Simulation summary

We ran ωB97M-V//r²SCAN+rVV10 on SiMe2(NMe2)2 adsorbed on amorphous Si2N2O with 1.7 NH2, 3.4 OH and 3.4 NH per nm² (molecularly adsorbed at 0.85 per nm²) (remark: not checked against measurements; one small patch, and a learned potential made the glass; the surface is metastable, as it has a lower form) and found that its adsorption energy E_ads (negative = exothermic) is -0.94 eV.
We ran r²SCAN+rVV10 in VASP on MoO₂Cl₂ on an otherwise clean Co(0001) surface (molecularly adsorbed at 1.19 per nm²) (remark: this method missed its lab check; partly dissociated, with a bond stretched by over 18%; at best metastable, as a reacted form is lower in r2SCAN+rVV10) and found that its adsorption energy E_ads (negative = exothermic) is -2.73 eV.
When Cr(CO)6 adsorbed on amorphous Al2O3 with 7.2 OH per nm² (coverage 0.90 per nm², intact) is calculated with rev-vdW-DF2//r²SCAN+rVV10 (remark: not checked against measurements; one small patch, and a learned potential made the glass; the surface is metastable, as it has a lower form; a bond of the surface opens), the adsorption energy E_ads (negative = exothermic) is -0.61 eV.
We ran ωB97M-V//r²SCAN+rVV10 on H₂ adsorbed on the hydrogen-terminated Si₀.₅Ge₀.₅(100) surface with a (2×1) dimer reconstruction and a single H on each dimer atom (molecularly adsorbed at 0.82 per nm²) (remark: not checked against measurements; has an imaginary mode, so may not be a minimum; one random arrangement of the alloy) and found that its adsorption energy E_ads (negative = exothermic) is -0.09 eV.
We ran r²SCAN+rVV10//rev-vdW-DF2 on Al(CH3)2Cl adsorbed on W(110) (remark: the same calculation in rev-vdW-DF2 missed its lab check; some starts fell apart, so it may be short-lived) and found that its E_ads (negative if bound) is -2.39 eV and its formation energy referenced to solid Al and gas-phase CH₄, HCl and H₂ is -2.17 eV.
When TaCl₅/β-Si₃N₄(0001) with 6.0 OH and 6.0 NH per nm² (molecularly adsorbed at 0.67 per nm²) is calculated with ωB97M-V//r²SCAN+rVV10 (remark: not checked against measurements; the surface is metastable, as it has a lower form; a bond of the surface opens), the adsorption energy E_ads (negative = exothermic) is -1.60 eV.
We ran RPBE-D3//r²SCAN+rVV10 on atomic Br adsorbed on hydroxylated monoclinic ZrO₂(1̄11), with 4.5 bridging OH per nm² (0.75/nm² coverage) (remark: not checked against measurements) and found that its adsorption energy E_ads (negative = exothermic) is -0.96 eV and its adsorption energy E_ads, with ½ E(Br₂) as the adsorbate reference is 0.16 eV.
We ran r²SCAN+rVV10//rev-vdW-DF2 on SiF₃I adsorbed on Si-terminated TiSi₂(111) (Strukturbericht C54) (remark: the same calculation in rev-vdW-DF2 missed its lab check) and found that its E_ads (negative if bound) is -0.34 eV and its formation energy ΔEf with respect to gaseous HF, SiH₄, HI and H₂ is -5.08 eV.
When O2 adsorbed on chlorinated rutile TiO2(110), with 2.6 terminal Cl and 2.6 bridging Cl per nm² (coverage 0.87 per nm², intact) is calculated with r²SCAN+rVV10 (remark: not checked against measurements; depends on the slab's thickness), the adsorption energy E_ads (negative = exothermic) is -0.24 eV.
We ran rev-vdW-DF2 on HI adsorbed on the Al/Co-terminated CoAl(110) surface (remark: this method missed its lab check) and found that its E_ads (negative if bound) is -0.66 eV.
We ran r²SCAN+rVV10 on EtCOOH adsorbed on hydroxylated monoclinic HfO2(-111), with 2.3 terminal OH and 2.3 bridging OH per nm² (coverage 0.76 per nm², intact) (remark: not checked against measurements; at best metastable, as a reacted form is lower in r2SCAN+rVV10) and found that its adsorption energy E_ads (negative = exothermic) is -1.69 eV.
When Ge(OEt)4 adsorbed on α-cristobalite SiO2(101) with 4.9 single silanols per nm² (molecularly adsorbed at 0.61 per nm²) is calculated with rev-vdW-DF2//r²SCAN+rVV10 (remark: the same calculation in r2SCAN+rVV10 missed its lab check), the adsorption energy E_ads (negative = exothermic) is -1.14 eV.
When BCl₃ on AlN(0001) with 75% of top Al sites capped by NH₂ and 25% by NH₃ (molecularly adsorbed at 1.00 per nm²) is calculated with ωB97M-V//r²SCAN+rVV10 (remark: not checked against measurements; the slab has an unscreened polarization field), the adsorption energy E_ads (negative = exothermic) is -0.95 eV.
We ran RPBE-D3//r²SCAN+rVV10 on an atomic O adsorbate on a bare amorphous InGaZnO₄ slab (0.86/nm² coverage) (remark: not checked against measurements; one small patch, and a learned potential made the glass; a bond of the surface opens) and found that its adsorption energy E_ads (negative = exothermic) is -2.51 eV and its adsorption energy E_ads, with ½ E(O₂) as the adsorbate reference is 0.38 eV.
We ran optB88-vdW//rev-vdW-DF2 on Al(CH₃CH(CH₃)O)Cl₂ bound to the Al termination of γ-TiAl(110) (remark: the same calculation in rev-vdW-DF2 missed its lab check) and found that its E_ads (negative if bound) is -2.67 eV and its reaction energy of formation from solid aluminum and the gases CH₄, H₂O, HCl and H₂ is -3.69 eV.
When H₂ adsorbed on Si-precovered Mo(321) with 16.2 Si atoms per nm² (lateral cell area: 1.11 nm²) is calculated with optB88-vdW//rev-vdW-DF2 (remark: the same calculation in rev-vdW-DF2 missed its lab check on clean surfaces), the E_ads (negative if bound) is -0.09 eV.
We ran ωB97M-V//r²SCAN+rVV10 on GeCl₄ adsorbed on the clean, buckled-dimer Ge(100)-p(2×2) surface (molecularly adsorbed at 0.78 per nm²) (remark: the same calculation in r2SCAN+rVV10 missed its lab check; at best metastable, as a reacted form is lower in r2SCAN+rVV10) and found that its adsorption energy E_ads (negative = exothermic) is -0.58 eV.
We ran RPBE//rev-vdW-DF2 on CH3OH adsorbed on Ir(111) precovered with 1.9 (EtCp) per nm² (1.61 nm² cell) (remark: the same calculation in rev-vdW-DF2 missed its lab check on clean surfaces) and found that its E_ads (negative if bound) is 0.18 eV.
We ran ωB97M-V//r²SCAN+rVV10 on SiMe4 adsorbed on hydroxylated hexagonal La2O3(0001), with 10.0 OH per nm² (molecularly adsorbed at 0.83 per nm²) (remark: not checked against measurements; one of several forms of this termination; the surface is metastable, as it has a lower form) and found that its adsorption energy E_ads (negative = exothermic) is -0.54 eV.
We ran ωB97M-V//r²SCAN+rVV10 on EtCOOH adsorbed on a free monolayer of MoS2 (molecularly adsorbed at 0.72 per nm²) (remark: not checked against measurements) and found that its adsorption energy E_ads (negative = exothermic) is -0.45 eV.
When SiF₂ adsorbed on Ru(0001) bearing a monolayer H overlayer in fcc hollows (molecularly adsorbed at 0.99 per nm²) is calculated with r²SCAN+rVV10 (remark: not checked against measurements; a bond of the surface opens), the adsorption energy E_ads (negative = exothermic) is -2.38 eV.
When HCOOH on the (111) surface of rhodium precovered with 9.9 CO species per nm² (lateral cell area: 1.01 nm²) is calculated with optB88-vdW//rev-vdW-DF2 (remark: the same calculation in rev-vdW-DF2 missed its lab check on clean surfaces), the E_ads (negative if bound) is -0.97 eV.
We ran r²SCAN+rVV10//rev-vdW-DF2 on IrF4 adsorbed on Al/Ir-terminated IrAl(110) (remark: the same calculation in rev-vdW-DF2 missed its lab check) and found that its E_ads (negative if bound) is -5.12 eV and its formation energy with Ir(s), HF(g) and H₂(g) as reference states is -0.50 eV.
We ran vdW-DF2 on SiH2(NHtBu)2 adsorbed on bare NiSi(010), in the setting Pnma, whose b is the shortest axis (molecularly adsorbed at 0.44 per nm²) (remark: not checked against measurements; the thin slab distorts; the surface is metastable, as it has a lower form) and found that its adsorption energy E_ads (negative = exothermic) is -0.48 eV.